{"formula": "CdHgS₂", "case": "(100) thin film, about 10 Å thick ({110} on the underlying cubic axes), with Se for the outermost S", "xc": "sX-LDA", "ionization energy [eV]": 6.2}
{"formula": "Br₅Fr₄Tl", "sg": "I4", "case": "(100)-oriented surface, 11.3 Å film", "xc": "r2SCAN", "ionization energy [eV]": 5.5}
{"formula": "LiCaAs", "sg": "Pnma", "case": "(001) surface, 15.7 Å film", "xc": "HSE06", "ionization energy [eV]": 2.8}
{"formula": "As₂Zn", "sg": "P4₃2₁2", "case": "(001)-oriented surface, 14.5 Å film", "xc": "PBEsol+U", "ionization energy [eV]": 4.8}